Al2SnTe in I-42d by r2SCAN+rVV10 -> electron density of states mass 1.3 m_e, effective density of conduction states at 300 K 3.7e+19 per cm³, distance to the next conduction band 0.00 eV, hole mass 0.49 m_e, hole density of states mass 2.1 m_e, effective density of valence states at 300 K 7.5e+19 per cm³
Y2PdZn in P21/m by r²SCAN -> unscreened plasma energy of free electrons 3.23 eV, least unscreened plasma energy over polarisations 2.67 eV, lowest plasmon 12.40 eV, plasmonic quality −ε1/ε2 at 633 nm 0.62, sunlight absorbed by an opaque piece 38 %, daylight through a 10 nm film 39 %
UH2Br2 in C2/m by r2SCAN+rVV10 -> volume 17.9 Å³/atom
Sr2(AsO4)Br in Pbcm by r²SCAN -> distance to the next valence band 0.00 eV
YPtP in P63/mmc by r²SCAN -> permittivity at 633 nm (ε1) 0.29, permittivity at 633 nm (ε2) 9.1
Mn2TeSe3 in P-3m1 by r2SCAN+rVV10 -> mean Bader charge (Mn) 1.07 e, mean Bader charge (Te) -0.26 e, mean Bader charge (Se) -0.63 e
Rb2KInBr6 in P21/c by r2SCAN+rVV10 -> volume 35.2 Å³/atom
thallium carbodiimide in P-1 by r2SCAN+rVV10 -> elastic constant (C24) 0.6 GPa, elastic constant (C25) 1.3 GPa, elastic constant (C26) 0.2 GPa, elastic constant (C34) -1.7 GPa, elastic constant (C35) -2.0 GPa, elastic constant (C36) -2.5 GPa
TbCuPb in P63mc by r²SCAN -> interband ε2 (3 eV) 13, interband ε2 (5 eV) 9.6
FeNiRh in Imm2 by r²SCAN -> volume 12.5 Å³/atom
La4Ni3Pd in Pmm2 by r²SCAN (remark: metallic, and in good metals electrons carry most of the heat) -> bulk over shear modulus 4.40, longitudinal sound speed 3.27 km/s, transverse sound speed 1.36 km/s, mean sound speed 1.54 km/s, Debye temperature 161 K, minimum lattice thermal conductivity 0.41 W/(m K)
Ca3Mg2Pt3In in Amm2 by r²SCAN -> width of hyperbolic range 0.00 eV, mean interband ε2 from 800 to 2500 nm 33
V2Fe3Ni3 in Pmmm by r²SCAN (remark: metallic, and in good metals electrons carry most of the heat) -> bulk over shear modulus 2.00, longitudinal sound speed 6.04 km/s, transverse sound speed 3.31 km/s, mean sound speed 3.69 km/s, Debye temperature 488 K, minimum lattice thermal conductivity 1.4 W/(m K)
ordered Rb0.5Li0.5GaCl4 in R-3 by HSE06 -> calculated least direct gap 6.09 eV, calculated band gap with spin-orbit coupling 6.06 eV
BaSiF6 in R-3m by r²SCAN -> mean electron mass 0.71 m_e
ScPtAl4Ge2 in R-3m by r²SCAN -> elastic constant (C11) 185 GPa, elastic constant (C12) 72.6 GPa, elastic constant (C13) 47.8 GPa, elastic constant (C33) 170 GPa, elastic constant (C44) 55.4 GPa, elastic constant (C14) 9.2 GPa
Ca2LaPt2 in P21/m by r²SCAN -> energy of formation -0.93 eV/atom
KYHP3O10 in P-1 by r²SCAN -> distance to the next valence band 0.11 eV
Bi2ZnMnO6 in P4mm by r2SCAN+U -> mean electron mass 1.30 m_e
Zr2Co2Sn in Cmmm by r²SCAN (remark: metallic, and in good metals electrons carry most of the heat) -> bulk over shear modulus 2.00, longitudinal sound speed 5.08 km/s, transverse sound speed 2.78 km/s, mean sound speed 3.10 km/s, Debye temperature 355 K, minimum lattice thermal conductivity 0.87 W/(m K)
Ca2NiIrN2 in P42/mnm by r²SCAN -> states at the Fermi level 0.38 per eV per atom
LiY2Te3 in Immm by r2SCAN+rVV10 -> unscreened plasma energy of free electrons 3.46 eV, least unscreened plasma energy over polarisations 2.80 eV, lowest plasmon 1.40 eV, width of clear window above plasmon 0.63 eV, sunlight absorbed by an opaque piece 67 %, daylight through a 10 nm film 76 %
Mg5Pt10Si16 in F-43m by r²SCAN (remark: metallic, and in good metals electrons carry most of the heat) -> bulk over shear modulus 2.04, longitudinal sound speed 5.29 km/s, transverse sound speed 2.88 km/s, mean sound speed 3.21 km/s, Debye temperature 378 K, minimum lattice thermal conductivity 0.96 W/(m K)
Au7In2Bi in Cmmm by r²SCAN -> unscreened plasma energy of free electrons 5.13 eV, least unscreened plasma energy over polarisations 4.79 eV, lowest plasmon 8.64 eV, plasmonic quality −ε1/ε2 at 633 nm 0.78, sunlight absorbed by an opaque piece 27 %, daylight through a 10 nm film 24 %